Computed values

| compound | case | theory | remark | result |
|---|---|---|---|---|
| Ge | Ir$_{\mathrm{Ge}}$ defect, at the measured lattice, charge -1, atom: Ge with 1 Ir at 2.37 Å and 3 Ge at 2.43 Å, 2.4 Å from the defect | HSE06 ΔSCF on r2SCAN geometries | such values missed their lab check; the ground state's spin is unsure; one k-point can split like atoms by about 0.3 eV | E$_B$(Ge 2p) − E$_B$(Ge 2p, perfect crystal) -0.85 eV |
| GeO2 on Ge(001) | Ge atom (bonded to 3 O at 1.76 Å and 1 Ge at 2.42 Å; 0.3 Å into the amorphous GeO2 from the interface) in a stack | r2SCAN ΔSCF on HSE06 geometries | atoms' shifts narrowly missed their lab check; one small model of the interface; includes this model's interface dipole | Ge 2p XPS peak shift towards higher binding energy from the average position inside the elemental germanium 1.31 eV |